When tetragonal La₃Ge (space group I4/mmm, No. 139) (fixed La₃Sn cell) is calculated with AM05, the density of states within about 0.2 eV of the Fermi level is 1.275 states/eV per atom and the mean Fermi velocity is 3.728 10⁵ m/s.
We ran DFT-LDA on tetragonal Hf₄AlPb (space group I422, No. 97) and found that its density of states within about 0.2 eV of the Fermi level is 0.608 states/eV per atom.